{"compound": "Ba₃CuTa₂O₉", "space_group": "C2/m, No. 12", "method": "DFT-HSE06", "calculated lowest direct bandgap [eV]": 3.73, "calculated band gap including spin-orbit coupling [eV]": 3.62}
{"compound": "SrW2Si2C", "space_group": "P4/mmm", "method": "DFT-r2SCAN", "density of states at the Fermi energy including spin-orbit interaction [per eV per atom]": 0.43}
{"compound": "Cs₂Pb₂Te₂Se", "space_group": "C2/m, No. 12", "method": "r²SCAN shifted to the HSE06 gap + SOC", "calculated absorption onset energy minus bandgap [eV]": 0.35, "absorption threshold for vertical transitions at α = 10 μm⁻¹ [eV]": 1.34, "absorption coefficient at 589 nm from direct transitions [per μm]": 15, "ideal solar cell efficiency for a 0.5 μm thick absorber with direct absorption only [%]": 19.4}
{"compound": "Sr₂Ca₈Mg", "space_group": "C2/m, No. 12", "method": "DFT-r2SCAN", "maximum ρλ over the transport axes [×10⁻¹⁶ Ω m²]": 38.3, "degree of transport spin polarisation [%]": 18}
{"compound": "Sc₂Ni₁₂Si₇", "space_group": "P3̄, No. 147", "method": "DFT-r2SCAN", "L* (CIELAB colour)": 76, "CIE a*": 0.00, "CIE 1976 b* coordinate": 6, "metric chroma C*_ab": 6}
{"compound": "CsAsCl₄", "space_group": "P2₁, No. 4", "method": "r²SCAN+rVV10 shifted to the HSE06 gap", "absorption threshold for vertical transitions at α = 1 μm⁻¹ [eV]": 3.74, "calculated absorption onset energy minus bandgap [eV]": 0.01, "absorption threshold for vertical transitions at α = 10 μm⁻¹ [eV]": 3.74, "absorption coefficient at 589 nm from direct transitions [per μm]": 0.00, "ideal solar cell efficiency for a 0.5 μm thick absorber with direct absorption only [%]": 0.4}
{"compound": "TaFeRuGe", "space_group": "F-43m", "method": "DFT-r2SCAN", "ε_2 at 0.5 eV excluding the intraband (Drude) term": 36, "ε_2 at 0.75 eV excluding the intraband (Drude) term": 28, "ε_2 at 1 eV excluding the intraband (Drude) term": 24, "ε_2 at 1.25 eV excluding the intraband (Drude) term": 23, "ε_2 at 1.5 eV excluding the intraband (Drude) term": 19, "ε_2 at 2 eV excluding the intraband (Drude) term": 20}
{"compound": "CaSc", "space_group": "P4/nmm, No. 129", "method": "DFT-r2SCAN", "Sc–Sc nearest-neighbor distance [Å]": 3.13, "d_NN(Ca–Sc) [Å]": 3.57}
{"compound": "rocksalt PaP", "method": "DFT-r2SCAN", "DOS(E_F) [per eV per atom]": 0.81}
{"compound": "Na₃GdMn₃O₃(AsO₄)₃", "space_group": "P6₃/m, No. 176", "method": "r²SCAN+U", "Curie point temperature [K]": 39, "mean-field estimate of the ordering temperature [K]": 126, "Curie–Weiss temperature [K]": 72, "width of the magnon spectrum [meV]": 34, "magnon stiffness [meV Å²]": 12, "exchange stiffness constant A_ex [pJ/m]": 0.28}
{"compound": "NiIr₃", "space_group": "R3̄m, No. 166", "method": "DFT-r2SCAN", "ε_2 at 3 eV excluding the intraband (Drude) term": 18, "ε_2 at 5 eV excluding the intraband (Drude) term": 6.8}
{"compound": "Hf2RhIrGe2", "space_group": "Pmc21", "method": "DFT-r2SCAN", "average interband ε₂ between 800 and 2500 nm": 20}
{"compound": "Zr₃Rh₂Au₃", "space_group": "P6̄2m, No. 189", "method": "DFT-r2SCAN", "⟨q_Bader⟩(Zr) [e]": 1.74, "⟨q_Bader⟩(Rh) [e]": -1.29, "⟨q_Bader⟩(Au) [e]": -0.88}
{"compound": "Hf₃Ni₃Sb₄", "space_group": "I4̄3d, No. 220", "method": "DFT-r2SCAN", "⟨q_Bader⟩(Hf) [e]": 1.65, "⟨q_Bader⟩(Ni) [e]": -0.86, "⟨q_Bader⟩(Sb) [e]": -0.60}
{"compound": "La₃BiSb₂", "space_group": "Immm, No. 71", "method": "r²SCAN+rVV10", "calculated VBM–CBM gap [eV]": 0.00}
{"compound": "NiPtSe4", "space_group": "P2/m", "method": "r²SCAN+rVV10", "remark": "metallic, and in good metals electrons carry most of the heat", "B/G": 1.88, "speed of sound (longitudinal) [km s⁻¹]": 3.45, "v_t [km s⁻¹]": 1.92, "v_m [km s⁻¹]": 2.14, "Debye temperature θ_D [K]": 237, "κ_min [W m-1 K-1]": 0.56}
{"compound": "Rb₂SbOF₅", "space_group": "I4mm, No. 107", "method": "DFT-r2SCAN", "ΔE_hull [meV per atom]": 27, "E_coh [eV atom⁻¹]": 3.88, "density [g cm⁻³]": 3.94, "formation energy E_f calculated with spin–orbit coupling (SOC) [eV atom⁻¹]": -2.620}
{"compound": "C₇H₇N₁₃O₇", "space_group": "P1̄, No. 2", "method": "r²SCAN+rVV10", "ΔE(VB1–VB2) [eV]": 0.01}
{"compound": "RbK₂CuF₆", "space_group": "P2₁/c, No. 14", "method": "DFT-r2SCAN", "average Bader volume of Rb [Å³]": 25.0, "average Bader volume of K [Å³]": 19.9, "average Bader volume of Cu [Å³]": 7.0, "average Bader volume of F [Å³]": 16.1}
{"compound": "CuMgScS₃", "space_group": "P2₁/m, No. 11", "method": "DFT-r2SCAN", "d_NN(Cu–S) [Å]": 2.26, "d_NN(Sc–S) [Å]": 2.55, "d_NN(Mg–S) [Å]": 2.64}
{"compound": "Yb₂CuGe₆", "space_group": "C2/m, No. 12", "method": "DFT-r2SCAN", "heat of formation [eV atom⁻¹]": -0.42}
{"compound": "BaV13O18", "space_group": "P1", "method": "DFT-HSE06", "calculated VBM–CBM gap [eV]": 1.31}
{"compound": "ZrTaC", "space_group": "C2/m, No. 12", "method": "DFT-r2SCAN", "abs. cross section per particle volume (small sphere in water, 400–700 nm) [μm²/μm³]": 14, "abs. cross section per particle volume (small sphere in water, 700–1350 nm) [μm²/μm³]": 5.9}
{"compound": "Nb6CuGa", "space_group": "Pm-3", "method": "DFT-r2SCAN", "ε_2 at 0.5 eV excluding the intraband (Drude) term": 139, "ε_2 at 0.75 eV excluding the intraband (Drude) term": 62, "ε_2 at 1 eV excluding the intraband (Drude) term": 49, "ε_2 at 1.25 eV excluding the intraband (Drude) term": 37, "ε_2 at 1.5 eV excluding the intraband (Drude) term": 38, "ε_2 at 2 eV excluding the intraband (Drude) term": 27}
{"compound": "Cu₂AgAl₂", "space_group": "P4/mbm, No. 127", "method": "DFT-r2SCAN", "electric field gradient (EFG) V_zz at copper nuclei [×10²¹ V/m²]": -0.72, "EFG asymmetry parameter η at the Cu site": 0.85, "absolute value of eQV_zz/h at the copper nucleus [MHz]": 3.86, "highest Cu NQR frequency [MHz]": 2.15, "electric field gradient (EFG) V_zz at silver nuclei [×10²¹ V/m²]": 2.73, "EFG asymmetry parameter η at the Ag site": 0.00}
{"compound": "CuC₂N₈·H₂O", "space_group": "C2/c, No. 15", "method": "DFT-r2SCAN", "CBM effective mass [m₀]": 20.00}
{"compound": "In₂TiTa₂S₆", "space_group": "C2/m, No. 12", "method": "DFT-r2SCAN", "real dielectric function ε_1(633 nm)": 4.3, "absorptive part ε_2 of the complex permittivity for 633 nm light": 8.5}
{"compound": "BaGeTeO₆", "space_group": "P312, No. 149", "method": "DFT-r2SCAN", "⟨q_Bader⟩(Ba) [e]": 1.71, "⟨q_Bader⟩(Ge) [e]": 2.53, "⟨q_Bader⟩(Te) [e]": 3.41, "⟨q_Bader⟩(O) [e]": -1.27}
{"compound": "TiIrAl", "space_group": "P6₃/mmc, No. 194", "method": "DFT-r2SCAN", "DOS(E_F) [per eV per atom]": 0.47}
{"compound": "SrPtZn₂Sn", "space_group": "Imm2, No. 44", "method": "DFT-r2SCAN", "density of states at the Fermi energy including spin-orbit interaction [per eV per atom]": 0.49}
{"compound": "Sc₄Ru₂CuGa", "space_group": "R3̄m, No. 166", "method": "DFT-r2SCAN", "heat of formation [eV atom⁻¹]": -0.55}
{"compound": "CePaO4", "space_group": "R-3m", "method": "r²SCAN shifted to the HSE06 gap", "calculated absorption onset energy minus bandgap [eV]": 0.01, "absorption threshold for vertical transitions at α = 10 μm⁻¹ [eV]": 2.20, "absorption coefficient at 589 nm from direct transitions [per μm]": 0.00, "ideal solar cell efficiency for a 0.5 μm thick absorber with direct absorption only [%]": 18.3}